Compound	System	Method	Remark	Result
*MoO2F2 → *MoO2F + *F over Mo(111)	-	r²SCAN+rVV10//rev-vdW-DF2	the same calculation in rev-vdW-DF2 missed its lab check; no saddle, as the path falls straight to the products	maximum energy along the proposed reaction path, relative to the adsorbed reactant 0.26 eV; barrier along the proposed path, relative to the gas-phase reactant -5.95 eV
reaction Al(Me-amd)(CH3)* → Al(Me-amd)* + CH3* on Ru(0001)	Me-amd: N,N'-dimethylacetamidinate	RPBE//rev-vdW-DF2	no saddle, as the path falls straight to the products; the top lies below the separated reactants or products	maximum energy along the proposed reaction path, relative to the adsorbed reactant -0.29 eV
SiH2F(ads) → SiHF(ads) + H(ads) on Si-terminated IrSi(011) (axes b < a < c)	-	optB88-vdW//rev-vdW-DF2	the same calculation in rev-vdW-DF2 missed its lab check; no saddle, as the path falls straight to the products	maximum energy along the proposed reaction path, relative to the adsorbed reactant 0.31 eV
Al(CH3CH(CH2)CH3)3I → Al(CH3CH(CH2)CH3)3 + I (all species adsorbed, Al3Ti(110), Al termination)	-	rev-vdW-DF2	this method missed its lab check; no saddle was found on the path	maximum energy along the proposed reaction path, relative to the adsorbed reactant 0.24 eV
decomposition of chemisorbed or physisorbed AlH(CH3)F to surface-bound Al(CH3)F and H on Al/Ir-terminated IrAl(110)	-	r²SCAN+rVV10//rev-vdW-DF2	the same calculation in rev-vdW-DF2 missed its lab check; a bond is so stretched that an adsorbate may be little more than its pieces; no saddle was found on the path	maximum energy along the proposed reaction path, relative to the adsorbed reactant 0.25 eV
Al–Cp bond cleavage in CpAl(CH3CH(CH2)CH3)2* yielding Al(CH3CH(CH2)CH3)2* and surface-bound Cp on the Al/Ni termination of NiAl(110)	-	r²SCAN+rVV10//rev-vdW-DF2	the same calculation in rev-vdW-DF2 missed its lab check; no saddle, as the path falls straight to the products; the top lies below the separated reactants or products	maximum energy along the proposed reaction path, relative to the adsorbed reactant -0.18 eV; barrier along the proposed path, relative to the gas-phase reactant -1.48 eV
reaction Ta((CH3)3CN)* → Ta* + (CH3)3CN* on N-terminated ε-TaN(10-11)	-	rev-vdW-DF2	this method missed its lab check; no saddle, and the path may rise further	maximum energy along the proposed reaction path, relative to the adsorbed reactant 1.06 eV
*IrH(PF3)4 → *Ir(PF3)4 + *H over Ir(111)	-	optB88-vdW//rev-vdW-DF2	the same calculation in rev-vdW-DF2 missed its lab check; no saddle, as the path falls straight to the products; further bonds break past the saddle	maximum energy along the proposed reaction path, relative to the adsorbed reactant 0.16 eV; barrier along the proposed path, relative to the gas-phase reactant -0.73 eV
SiI2* → SiI* + I* on the Si-terminated Mo3Si(110) surface	-	r²SCAN+rVV10//rev-vdW-DF2	the same calculation in rev-vdW-DF2 missed its lab check; no saddle, and the path may rise further	maximum energy along the proposed reaction path, relative to the adsorbed reactant 0.03 eV; barrier along the proposed path, relative to the gas-phase reactant -3.04 eV
bond-breaking step Al(N(CH3)2)F2_ads → Al(N(CH3)2)F_ads + F_ads on the Al/Co-terminated CoAl(110) slab	-	r²SCAN+rVV10//rev-vdW-DF2	the same calculation in rev-vdW-DF2 missed its lab check; no saddle was found on the path; the slab's lower magnetic state isn't used; the top lies below the separated reactants or products	maximum energy along the proposed reaction path, relative to the adsorbed reactant 0.46 eV; barrier along the proposed path, relative to the gas-phase reactant -1.96 eV
reaction Mo(C6H6)2* → Mo(cyclo[CCHCHCHCHCH])(C6H6)* + H* on Si-terminated tetragonal MoSi2(112) precovered with 15.7 Si per nm²	1.65 nm² cell	rev-vdW-DF2	this method missed its lab check on clean surfaces' barriers; the surface itself rearranges; the layer rearranges into a lower form than its reference; the search may have missed a lower arrangement of the layer; the layer is metastable; the barrier may be too low, as DFT didn't follow the whole path; no saddle, as the path falls straight to the products; the top lies below the separated reactants or products	maximum energy along the proposed reaction path, relative to the adsorbed reactant -0.06 eV; barrier along the proposed path, relative to the gas-phase reactant -1.15 eV
decomposition of chemisorbed or physisorbed SiHCl3 to surface-bound SiCl3 and H on Co/Si-terminated CoSi2(110)	-	r²SCAN+rVV10//rev-vdW-DF2	the same calculation in rev-vdW-DF2 missed its lab check; it probably has a faster way to split; no saddle was found on the path; the top lies below the separated reactants or products	maximum energy along the proposed reaction path, relative to the adsorbed reactant -0.08 eV; barrier along the proposed path, relative to the gas-phase reactant -0.56 eV
Ni adatom formation via Ni(CH3CH(CH3)NCHCNCH(CH3)CH3)* → Ni* + CH3CH(CH3)NCHCNCH(CH3)CH3* on the Si-terminated (111) face of NiSi2	-	RPBE//rev-vdW-DF2	no saddle, as the path falls straight to the products	maximum energy along the proposed reaction path, relative to the adsorbed reactant 0.81 eV
the reaction Ti(NH2)CpCl2* → Ti(HCl)Cp(NH)Cl* on N/Ti-terminated TiN(100)	-	rev-vdW-DF2	this method missed its lab check; no saddle, and the path may rise further; the top lies below the separated reactants or products	maximum energy along the proposed reaction path, relative to the adsorbed reactant 2.38 eV
reaction Al(CH3CH(CH2)CH3)3* → Al(CH3CH(CH2)CH3)2* + CH3CH(CH2)CH3* on Al-terminated θ-CuAl2(001) precovered with 15.9 Al per nm²	1.83 nm² cell	rev-vdW-DF2	this method missed its lab check on clean surfaces' barriers; the surface itself rearranges; a bond is so stretched that an adsorbate may be little more than its pieces; an adsorbed state may be short-lived; no saddle was found on the path	maximum energy along the proposed reaction path, relative to the adsorbed reactant 0.02 eV
Al(C2H5)2Cl(ads) → Al(C2H5)Cl(ads) + C2H5(ads) on Al3Ta(110) with Al termination	-	r²SCAN+rVV10//rev-vdW-DF2	the same calculation in rev-vdW-DF2 missed its lab check; no saddle was found on the path; the top lies below the separated reactants or products	maximum energy along the proposed reaction path, relative to the adsorbed reactant 0.03 eV; barrier along the proposed path, relative to the gas-phase reactant -1.82 eV
dissociation of adsorbed AlClI2 into adsorbed AlClI and an adsorbed I atom on Al-terminated γ-TiAl(110)	-	r²SCAN+rVV10//rev-vdW-DF2	the same calculation in rev-vdW-DF2 missed its lab check; no saddle was found on the path; the slab's lower magnetic state isn't used	maximum energy along the proposed reaction path, relative to the adsorbed reactant 0.05 eV; barrier along the proposed path, relative to the gas-phase reactant -2.30 eV
the reaction SiHI2* → SiHI* + I* on Ni-terminated δ-Ni2Si(100) (axes b < a < c)	-	optB88-vdW//rev-vdW-DF2	the same calculation in rev-vdW-DF2 missed its lab check; no saddle was found on the path; further bonds break past the saddle	maximum energy along the proposed reaction path, relative to the adsorbed reactant 0.00 eV
the reaction SiClF2* → SiF2* + Cl* on Si-terminated MnP-type RhSi(011) (axes b < a < c)	-	rev-vdW-DF2	this method missed its lab check; no saddle was found on the path	maximum energy along the proposed reaction path, relative to the adsorbed reactant 0.00 eV
reaction SiOH* → OH* + Si* on Si-terminated tetragonal WSi2(112)	-	optB88-vdW//rev-vdW-DF2	the same calculation in rev-vdW-DF2 missed its lab check; no saddle, as the path falls straight to the products	maximum energy along the proposed reaction path, relative to the adsorbed reactant 0.22 eV
*SiCl3 → *SiCl2 + *Cl over Rh(211)	-	r²SCAN+rVV10//rev-vdW-DF2	the same calculation in rev-vdW-DF2 missed its lab check; no saddle was found on the path; the slab's lower magnetic state isn't used	maximum energy along the proposed reaction path, relative to the adsorbed reactant 0.15 eV
decomposition of adsorbed Ru(CH3CH(CH2)CH3)Cl(CO)3 to adsorbed Ru(CH3C(CH2)CH3)Cl(CO)3 and an adsorbed hydrogen atom on the aluminum-terminated (100) surface of RuAl	-	rev-vdW-DF2	this method missed its lab check; the barrier may be too low, as DFT didn't follow the whole path; a much lower path may exist; no saddle was found on the path	maximum energy along the proposed reaction path, relative to the adsorbed reactant 1.22 eV
HI* → H* + I* on Co(0001)	-	r²SCAN+rVV10//rev-vdW-DF2	the same calculation in rev-vdW-DF2 missed its lab check; no saddle was found on the path	maximum energy along the proposed reaction path, relative to the adsorbed reactant 0.11 eV; barrier along the proposed path, relative to the gas-phase reactant -0.59 eV
SiH2I* → SiH2* + I* on the Si/Ti-terminated C54-TiSi2(131) surface (lattice parameters a < b < c)	-	r²SCAN+rVV10//rev-vdW-DF2	the same calculation in rev-vdW-DF2 missed its lab check; no saddle was found on the path	maximum energy along the proposed reaction path, relative to the adsorbed reactant 0.00 eV